DFT results

rev-vdW-DF2 predicts that an ordered monolayer of the alcohol C12H26O (R-OH → RO* + H*, R = dodecyl, H* on a surface anion) on bare rutile TiO2(110) (remark: not checked against measurements; sensitive to the slab's thickness; a small difference, which magnifies errors; at one density or more, not every molecule is bonded to the surface; at one density or more, protons moved, so the layer isn't quite the equation's product) has an incremental reaction energy per added molecule (3.49 → 5.23 nm⁻², negative if exothermic) of -1.3 eV.
rev-vdW-DF2 predicts that a parallel bilayer of WSi2N4 sliding from AbBcBbA BcCaCcB to AbBcBbA CaAbAaC stacking (sites lettered from the bottom, anions in capitals) (remark: not checked against measurements) has a peak interlayer shear stress τ_max of 472 MPa.
ωB97M-V with measured sublimation enthalpies and rev-vdW-DF2's formation energy of the solid predicts that the reaction 13 AlH(CH3)2(g) + [NiCl2]2(g) → Ni2Al3(s) + 6 Al(CH3)3(g) + 4 Al(CH3)2Cl(g) + 13/2 H2(g) (remark: this method missed its lab check) has a reaction enthalpy ΔH at T = 298 K of -14.49 eV.
DD-r2SCAN predicts that Mg on Hf's site next to interstitial H in monoclinic HfO2 (space group P21/c) (net spin 1 μB at charge -2 and 0 μB at charge -3, in a metastable form at charge -2) (remark: one charge is never the lowest (negative U); the pair isn't bound at some charges; one vibration describes it poorly; the carrier changes its orbital on the way; the host also self-traps holes; such barriers missed their lab check, and real ones can be far lower) has a classical barrier to hole trapping by the defect in charge state -3, from configuration-coordinate curves of 1.71 eV and a Marcus barrier for hole capture in charge state -3 of 0.12 eV.